DFT results

At the PW91+U level, a (11-20) slab of wurtzite ZnS (P63mc) (3.8 Å film) shows a calculated min. direct gap of 3.382 eV. Measurements on bulk ZnS (2H, P63mc) find a band gap of 3.91 eV (2 K, gap at Gamma).
At the PBE0@PBE level, a sheet of InGaSe2 (R3m) (1 layer) shows a calculated min. direct gap of 3.112 eV.